DFT results

formula  space group  system  method  work function [eV]
Pt5Cu  C2/m  (110) surface, 8.0 Å film  WC  5.36
monoclinic Zr6B2CS3  C2/m  (1 0 0) face, slab thickness = 15.0 Å  DFT-HSE06  3.56
PtPd5  C2/m  (100) surface, 6.7 Å film  r²SCAN+SOC  5.30
rhombohedral In4GaTe3Se2  R-3m  (11-20) face, slab thickness = 4.2 Å  WC  4.60
MgSc4Al5  P4/mmm  (110) surface, 6.7 Å film  DFT (LDA)  4.01
orthorhombic CaLa5Au6  Immm  (1 0 0) face, slab thickness = 7.9 Å  optB88-vdW  2.40
MnPd4Cu4  -  (110)-oriented slab, about 11 Å thick, orientation given in the ordered crystal's axes, with zinc in place of the outermost copper  DFT-HSE06  4.60
monoclinic MnPt6Ni5  P2/m  (0 0 1) face, slab thickness = 12.9 Å  DFT-PBEsol  5.43
monoclinic W2O3I4  C2/m  isolated sheet, 1-layer  r²SCAN+rVV10  4.86
tetragonal Hf2NiZnN  P4/nmm  (1 0 0) face, slab thickness = 10.2 Å  r²SCAN+SOC  3.84
CaPdBi  -  (100)-oriented slab, about 11 Å thick, orientation given in the ordered crystal's axes, with zinc in place of the outermost bismuth  HSE12  3.24
orthorhombic GdRu2B2  Fddd  (0 0 1) face, slab thickness = 4.9 Å  DFT-HSE06  3.21
rhombohedral Ca4Pd2Au  R-3m  (0001) face, slab thickness = 8.1 Å  WC  2.57
cubic ScZrIrAg  F-43m  (1 1 0) face, slab thickness = 4.7 Å  SG4  3.58
monoclinic CaAuInGa  C2/m  (1 0 0) face, slab thickness = 5.2 Å  DFT-HSE06  3.26
Ta4Mo3  R-3m  (0001) surface, 13.1 Å film  optB88-vdW  3.99